When Ti substituting for Hf at the (110) twin boundary in monoclinic HfO$_{2}$ (charge state q = 0, one solute per 1.15 nm² of boundary) is calculated with DD-PBE0 (remark: not checked against measurements), the lowest segregation energy, referenced to a substitutional site in bulk HfO$_{2}$ (negative values favour segregation) is -0.38 eV.